{"compound": "ZrPtPd2", "space_group": "P4/mmm", "system": "neutral Pt monovacancy (VPt), supercell size: 32 atoms, reference: pure elements", "method": "PET-MAD-S 1.6 (machine-learned potential)", "formation energy [eV]": 2.48}